## NaCrSe2 (11-20) surface (No. 166), film thickness 7.4 Å
PBEsol+U results
electron affinity (EA): 4.3 eV

## Na3Cl2Br (110) surface (No. 139), film thickness 5.7 Å
r2SCAN+D3(BJ) results
electron affinity (EA): 1.3 eV

## InGa2As3 (11-20) surface (No. 156), film thickness 4.1 Å
GGA-PBEsol results
electron affinity (EA): 3.7 eV

## CdTe, (110) film, about 9 Å thick, with S for the outermost Te
GGA-PBE results
electron affinity (EA): 4.6 eV

## R8 Ge (11-20) surface (No. 148), 11.1-Å-thick slab passivated with hydrogen
GGA-PBEsol results
electron affinity (EA): 4.0 eV

## P, sheet
HSE06@PBE results
electron affinity (EA): 4.0 eV

## zinc-blende Sn0.5Ge0.5 (110) surface, 8.8-Å-thick slab passivated with hydrogen
GGA-PBE results
electron affinity (EA): 4.0 eV

## BN (No. 187), sheet, N = 3 layers
HSE06@PBE results
electron affinity (EA): 0.9 eV
experiment: BN (cubic, F-43m): electron affinity -0.3 eV